[HSE] Si monovacancy near the interface between HfO2 and Si(001), 8.5 Å into the Si from interface 2, the lower (001) face of Si against HfO2, at a site bonded to 4 Si (remark: one site in one model): spin-only total magnetic moment of the supercell, charge state +1 = 1 Bohr magnetons, d(Si–Si), shortest across the vacancy in the +1 charge state = 2.93 Å, Hirshfeld spin population of the most spin-polarized atom, Si, charge state +1 = 0.45 Bohr magnetons